DFT results

At the r2SCAN+rVV10 level, indium monosulfide (Pnma) shows a shear modulus of 18.8 GPa and a Young's modulus of 47.1 GPa.
At the r2SCAN+U level, barium hexafluoronickelate(IV) (R-3m) shows a shear modulus of 25 GPa and a Young's modulus of 66 GPa.
According to r2SCAN+rVV10, AlBaBeI$_{7}$ (P1) has a shear modulus of 4.5 GPa and a Young's modulus of 11.8 GPa.
According to r²SCAN, MoN$_{2}$Zn (P6$_{3}$mc) has a shear modulus of 112 GPa and a Young's modulus of 293 GPa.
According to r²SCAN, CdBeF4 (I41/a) has a shear modulus of 41 GPa and a Young's modulus of 110 GPa.
At the r²SCAN level, As$_{2}$BaO$_{8}$Zr (C2/m) shows a shear modulus of 33 GPa and a Young's modulus of 81 GPa.
At the r²SCAN level, As$_{2}$Cu$_{2}$LaNa (Pnnm) shows a shear modulus of 43 GPa and a Young's modulus of 106 GPa.
According to r²SCAN, yttrium fluorosulfide (Pnma) has a shear modulus of 53.2 GPa and a Young's modulus of 133 GPa.
In the lab, TlBr (Pm-3m) shows a shear modulus of 8.7 GPa and a Young's modulus of 24 GPa. According to r²SCAN, CsCl-type thallium bromide has a shear modulus of 10 GPa and a Young's modulus of 27 GPa.
According to r²SCAN, CaN$_{4}$Ti$_{3}$ (C2/m) has a shear modulus of 162 GPa and a Young's modulus of 386 GPa.
At the r2SCAN+rVV10 level, CaHISe (Ima2) shows a shear modulus of 10.3 GPa and a Young's modulus of 25.9 GPa.
At the r²SCAN level, B$_{2}$Co$_{2}$GdRh (Cmmm) shows a shear modulus of 120.8 GPa.